DFT results

Compound  Space group  System  Functional  Computed bandgap [eV]
MgHgS2  R-3m  at 4 GPa  r2SCAN  1.58